Simulation summary

BaBi2F12 (space group P-1, #2), atomically thin sheet, 1 layer / rVV10 / E_vac − E_VBM: 10.6 eV
RhAsS(010) (space group Pca21, #29), 11.5 Å film / r2SCAN meta-GGA / E_vac − E_VBM: 5.1 eV
Sb6SeTe8 (space group C2/m, #12), atomically thin sheet, 2 layers / TASK / E_vac − E_VBM: 4.6 eV
fluorite CaF2(311), 6.5 Å film / r2SCAN meta-GGA / E_vac − E_VBM: 8.4 eV [experiment: CaF2 (Fm-3m): ionisation energy 11.96 eV (printed as work function, Fermi energy plus half the gap)]
Mg2Al2S3Te2 (space group P-3m1, #164), atomically thin sheet, 1 layer / SCAN+rVV10 / E_vac − E_VBM: 5.5 eV
MgCd3Te4 (space group Cm), (010) surface, 4.6 Å film / HSE06 hybrid DFT / E_vac − E_VBM: 6.2 eV
Pb4S2SeTe(10-10) (space group R-3m, #166), 3.7 Å film / AM05 / E_vac − E_VBM: 4.2 eV
Bi4Sb2SeTe8, atomically thin sheet / MS1 / E_vac − E_VBM: 5.2 eV
KCoCl3, (10-10)-oriented film, about 12 Å thick (on the ordered crystal's own axes), with Na for the outermost K / HSE06 hybrid DFT / E_vac − E_VBM: 7.1 eV
Cs2VF4(001) (space group I4/mmm, #139), 7.3 Å film / r2SCAN+D3(BJ)-ATM (remark: not the ground state) / E_vac − E_VBM: 0.9 eV
La2SnSe5 (space group Pbam), (100) surface, 4.0 Å film / DFT (PBEsol) / E_vac − E_VBM: 6.0 eV
CaLa2HfO6(010) (space group P21/c, #14), 11.9 Å film / HSE06 hybrid DFT / E_vac − E_VBM: 6.2 eV
tetragonal TlS (space group I4/mcm), (100) surface, 3.8 Å film / HSE06 hybrid DFT / E_vac − E_VBM: 6.0 eV
Ca2SiO4(010) (space group C2/c, #15), 11.0 Å film / HISS / E_vac − E_VBM: 8.1 eV
SnSSe (space group P2/m), sheet, 1 layer / TASK / E_vac − E_VBM: 6.6 eV
Cd4ZnSeTe4(010) (space group Cm, #8), 8.9 Å film / MS0 / E_vac − E_VBM: 5.5 eV